First-principles data

[vdW-DF3-opt1] orthorhombic Rh5RuAl6 (Cmmm, orthorhombic): N(E) within ~0.4 eV of EF = 0.184 states/eV per atom
[GGA-PBEsol] In2Al2P3Sb (Cm) (remark: without LO-TO splitting): highest optical phonon frequency at Γ = 423 cm^-1
[GGA-PBEsol] orthorhombic NbFeIrNi (Pmmm, orthorhombic), -3% biaxial strain in the (001) plane: N(E) within ~0.2 eV of EF = 0.733 states/eV per atom, ⟨vF⟩ = 3.330 10⁵ m/s, spin polarization ratio near the Fermi energy = -25.66 %, largest atomic spin magnetic moment = 1.433 Bohr magnetons, orbital contribution to the magnetic moment of the most magnetic element = 0.065 Bohr magnetons, E_strain = 29.73 meV atom⁻¹
[HISS] La4SbS7 (P-4m2): average volume per atom = 23 Å³ per atom
[HSE] Mg4Zn2S3Te3 (P3m1), at 3 GPa: calculated band gap Eg = 2.4 eV
[PBEsol+DMFT] NiAs-type VS, at 10 GPa: maximum PM-phase persistent d-shell moment = 0.348 Bohr magnetons, largest instantaneous d-shell magnetic moment = 1.904 Bohr magnetons, quasiparticle mass renormalisation = 1.400
[GGA-PBEsol] tetragonal MoCrPt6 (P4/mmm, tetragonal), +3% biaxial strain in the (100) plane, other dimensions held: N(E) within ~0.2 eV of EF = 0.943 states/eV per atom, spin polarization ratio near the Fermi energy = 46.76 %, largest atomic spin magnetic moment = 3.234 Bohr magnetons, E_strain = 44.00 meV atom⁻¹, average of the two in-plane principal stresses (tension taken as positive) = 14.82 GPa
[r2SCAN+D3(BJ)] monoclinic C2HgN2Se2 (C2/m, monoclinic): formation enthalpy = 0.3 eV/atom
[rev-vdW-DF2] MgCuO2 (I4mm): ρ = 3.709 g/cm3, average nearest-neighbor distance ⟨dNN⟩ = 1.959 Å, a-axis length = 3.909 Å, c lattice constant = 7.022 Å, average distance from the Cu site to its 4 nearest neighbors = 1.958 Å
[HSE] rhombohedral Cr2SnC (R3m, rhombohedral) (remark: without LO-TO splitting): highest optical phonon frequency at Γ = 425 cm^-1
[HSEsol] tetragonal Pt4Zn3Al (I4/mmm, tetragonal): bulk modulus = 209 GPa
[GAM] hexagonal Zr2AlO (P63/mmc, hexagonal): average volume per atom = 16 Å³ per atom
[PET-OMat-S (machine-learned potential)] monoclinic Mg3Cd2Zn3O8 (Cm, monoclinic), at 12 GPa: average volume per atom = 12 Å³ per atom
[PET-OMat-S (machine-learned potential)] tetragonal BaMgPb (P4/nmm, tetragonal): bulk modulus = 25 GPa
[PET-OMat-S (machine-learned potential)] monoclinic In7P2As3Sb2 (Cm, monoclinic): lowest q = 0 optical phonon frequency ν_opt (minus sign if imaginary) = 32.35 cm^-1
[HSE] trigonal MoTi2SnS8 (P3m1, trigonal) (remark: doubtful: it includes the strain energy of another functional's geometry): formation enthalpy = -0.9 eV/atom